1. IrPt3Ge4 [Pm], neutral Ir vacancy, 32-atom cell: DFT-r2SCAN electronic density of states near the Fermi level (within about 0.4 eV) 0.247 states/eV per atom
2. orthorhombic YSc2PtGa3Ge2 [Amm2], (010)-oriented surface, 11.9 Å film: r2SCAN+SOC electronic density of states near the Fermi level (within about 0.2 eV) 0.188 states/eV per atom
3. tetragonal Dy2CuGa [P4/mmm], (110)-oriented surface, 4.9 Å film: DFT-PBEsol (remark: not the ground state) magnetic moment per atom 2.37 Bohr magnetons per atom
4. orthorhombic ScNiZn4 [Pmma], Ta on the Sc site (Ta_Sc), 1 in 4: HISS electronic density of states near the Fermi level (within about 0.4 eV) 0.313 states/eV per atom
5. hexagonal Ti4InGeN2 [P-6m2], O on the N site (O_N), 1 in 8: DFT (LDA) electronic density of states near the Fermi level (within about 0.4 eV) 0.580 states/eV per atom
6. tetragonal HfMn4As2 [P4_2/mnm]: DFT-HSE06 (remark: doubtful: it includes the strain energy of another functional's geometry) formation energy from the elements 0.26 eV/atom
7. tetragonal chromium(II) bromide (CrBr2) [P4_2/mnm], (001)-oriented surface, 3.7 Å film: PBEsol+U maximum spin magnetic moment on a single atom 3.751 μB
8. rhombohedral ordered InTe0.5Se0.5 [R-3m], P on the Se site (P_Se), 1 in 7: DFT-r2SCAN electronic density of states near the Fermi level (within about 0.4 eV) 0.425 states/eV per atom
9. rhombohedral Y2MnSeS3 [R-3m]: PET-OMat-S (machine-learned potential) vt (polycrystal) 2.474 km/s, Debye characteristic temperature from elastic data 281.9 K
10. tetragonal Sr2Cu [I4/mcm]: N12 electronic density of states near the Fermi level (within about 0.2 eV) 0.816 states/eV per atom
11. monoclinic Pb5CdS6 [C2/m], (100)-oriented surface, 10.1 Å film: DFT-HSE06 average nearest-neighbor distance ⟨dNN⟩ 2.653 angstrom, vertical distance between the film's topmost and bottommost nuclei 10.43 angstrom, shortest interatomic distance d_min 2.480 angstrom
12. tetragonal Hf2Nb2Zn [I4/mmm], (110)-oriented surface, 4.7 Å film: DFT-PBEsol workfunction 4.45 eV